The (110) surface plane of Ga₂AsSe (P4/mmm) was studied in r2SCAN meta-GGA, where its work function equals 4.54 eV. Within r2SCAN meta-GGA, the (031) surface plane of Li₃Sr₂Ge₅ (Ibam) is found to have a work function of 3.18 eV. The (100) surface plane of ScCu₃ (I4/mmm) was studied in r2SCAN meta-GGA, where its work function equals 3.72 eV. Within r2SCAN meta-GGA, the (111) surface plane of B33 HfNi (Cmcm) (spin polarisation off) is found to have a work function of 4.06 eV. Within r2SCAN meta-GGA, the (112̄1) surface plane of CaY₂Ga₆ (P6/mmm) is found to have a work function of 4.02 eV. Within r2SCAN+rVV10, the (010) surface plane of Y₃Pd₂Ag₃ (Cmcm) is found to have a work function of 3.23 eV. Within r2SCAN meta-GGA, the (401̄) surface plane of Ir₃Ge₄ (C2/m) is found to have a work function of 4.44 eV. Within r2SCAN meta-GGA, the (001) surface of Li8Hg (I4/mmm) is found to have a work function of 3.04 eV. The (112) surface of TaNi6Ga (P4/mmm) (no spin) was studied in DFT (PBEsol), where its work function equals 5.07 eV. The (101̄4) surface plane of Sc₂CdO (R3̄m) was studied in r2SCAN meta-GGA, where its work function equals 3.25 eV. Within r2SCAN+rVV10, the (101̄0) surface plane of SrIn₂As₂ (P6₃/mmc) is found to have a work function of 3.40 eV. The (110) surface plane of D03 TaW₃ was studied in r2SCAN+rVV10, where its work function equals 4.89 eV. Within r2SCAN meta-GGA, the (311) surface plane of Sc₂Ir₅GaB₂ (P4/mbm) is found to have a work function of 4.60 eV. The (102̄) surface plane of BiSc₆Se₃ (P2₁/m) was studied in r2SCAN meta-GGA, where its work function equals 3.46 eV. Within r2SCAN meta-GGA, the (101) surface plane of La₂Pd₄Ga₃ (Cmce) is found to have a work function of 3.77 eV. Within r2SCAN meta-GGA, the (011̄2) surface plane of Fe₂Al (P3̄m1) is found to have a work function of 4.29 eV.